Calculated properties

Formula; Symmetry; Functional; E_f [eV atom⁻¹]
Ta2MoPt; Fm-3m; TM; -0.26